Simulation summary

According to GGA-PBEsol, Ba2SiO4 [I4/mmm] has a formation energy from the elements of -2.80 eV atom⁻¹. When Ba2SiO4 (Pnma) is measured, the formation enthalpy is -549.03 kcal/mol, or -3.4012 eV/atom (298 K).
At the HSE level, RuRhGa2 [P4/mmm] shows a formation energy from the elements of -0.76 eV atom⁻¹.
According to r2SCAN+SOC, Sc6OsRu3Au2 [I4mm] has a formation energy from the elements of -0.75 eV atom⁻¹.
At the GGA-PBEsol level, Cs2SrSn2Se4 [C2/m] shows a formation energy from the elements of -1.10 eV atom⁻¹.
According to PET-OMat-S (machine-learned potential), RbBeCl3 [Cmc21] has a formation energy from the elements of -1.87 eV atom⁻¹.
At the HSE level, AlGa3N3P [Cm] shows a formation energy from the elements of -0.49 eV atom⁻¹.
At the revTPSS level, Ir4Sn3Pb5 [P-43m] shows a formation energy from the elements of 0.01 eV atom⁻¹.
According to DFT-LDA, InGa5As6 [P-4m2] (remark: doubtful: it includes the strain energy of another functional's geometry) has a formation energy from the elements of -0.28 eV atom⁻¹.
According to PET-OMat-S+D3(BJ) (machine-learned potential), HfSn2S6 [R-3] has a formation energy from the elements of -0.87 eV atom⁻¹.
At the HSE level, La3SbTe2 [Immm] shows a formation energy from the elements of -1.75 eV atom⁻¹.
According to PET-OMat-S (machine-learned potential), PbSnS2 [C2/m] has a formation energy from the elements of -0.49 eV atom⁻¹.
At the HSE level, MgPb2Zn2Se5 [I-4m2] shows a formation energy from the elements of -0.73 eV atom⁻¹.